Y on Zr's site in ZrSiO4 in I41/amd (charge +1, spin 1, about C1 symmetry, nucleus: O with 1 Si at 1.60 Å, 1 Zr at 2.17 Å and 1 Y at 2.34 Å, 3.15 Å from the atom with the most spin) was studied in HSE06, where its isotropic part of the ¹⁷O hyperfine tensor equals -1.83 MHz, its axial component of the ¹⁷O hyperfine tensor, (A∥ − A$_{iso}$)/2 equals -6.05 MHz, its electric quadrupole interaction constant eQV_zz/h of O-17 equals 3.55 MHz, its asymmetry of the EFG tensor equals 0.55, its local spin population from Voronoi analysis equals 0.066 electrons and its s-projected spin magnetization within the atom's PAW sphere equals 0.001 electrons.
Germanium incorporated on the silicon sublattice complexed with a sodium interstitial defect in α-quartz SiO$_2$ in P3$_2$21 (charge 0, spin 1/2, about C1 symmetry, nucleus: O with 1 Si at 1.60 Å, 1 Ge at 1.91 Å and 1 Na at 2.41 Å, 1.91 Å from the atom with the most spin) was studied in PBEsol on HSE06 geometries (remark: this charge is never the stable one), where its isotropic part of the ¹⁷O hyperfine tensor equals -116 MHz, its axial component of the ¹⁷O hyperfine tensor, (A∥ − A$_{iso}$)/2 equals -27.6 MHz, its electric quadrupole interaction constant eQV_zz/h of O-17 equals 4.02 MHz and its local spin population from Voronoi analysis equals 0.177 electrons.